{"compound": "intermediate in the gas-phase ligand metathesis Nb(CH3O)5 + AlCl3 → Nb(CH3O)4Cl + Al(CH3O)Cl2", "system": "spin singlet, original and newly formed bonds coexisting", "method": "ωB97X-D3(BJ)", "Nb-O distance (bond that the reaction breaks) [Å]": 2.19, "Nb-O Mayer bond order (bond that the reaction breaks)": 0.34, "Al-Cl distance (bond that the reaction breaks) [Å]": 2.19, "Al-Cl Mayer bond order (bond that the reaction breaks)": 0.81, "Nb-Cl distance (bond that the reaction forms) [Å]": 2.73, "Nb-Cl Mayer bond order (bond that the reaction forms)": 0.44}
{"compound": "TS3, aqueous H2O2 attack on the Nb-O bond of NbO(OH)2-ONbO(OH)2 (Nb2O5 cluster), O-O bond of H2O2 retained", "system": "3 further explicit waters, etchant at 1 mol/L, a path on which the metal first binds the new group; at this point: H transfer", "method": "B3LYP-D4/C-PCM", "Nb-O distance (bond to the leaving group) [Å]": 2.453, "magnitude of the imaginary frequency [cm-1]": 534}